LAK on r²SCAN geometries run on amorphous InGaZnO4, Ga atom (bonded to 4 O at 1.81 to 1.90 Å), pristine, quenched model 3 (remark: such values missed their lab check; a learned potential made the glass) finished: quadrupole coupling C_Q of ⁷¹Ga = 10.4 MHz